Calculated properties

When tin incorporated on the indium sublattice in ScInSi₂O₇ (space group #5) (1-in-4 replacement) is calculated with DFT (PBEsol), the lattice constant a is 6.601 Å, the lattice constant b is 8.585 Å, the lattice constant c is 4.702 Å, the mean distance from the doped site to its 6 nearest neighbours is 2.245 Å and the change in volume per atom is 0.579 %.
We ran HSE06@PBE on NaMgBO₃ (space group #15) and found that its computed widest gap near the Fermi level is 5.717 eV and its computed gap between filled and empty levels is 5.717 eV.
When a neutral magnesium vacancy (next to 4 Ga and 4 K) in K₂Mg₃Ga₃ (space group #160) (calculated in a cell of 32 atoms) is calculated with DFT (r2SCAN), the density of states within about 0.4 eV of the Fermi level is 0.290 states/eV per atom.
We ran DFT (LDA) on an isolated sheet of SnMoS₄ (space group #59) (1-layer-thick film) and found that its work function is 6.10 eV.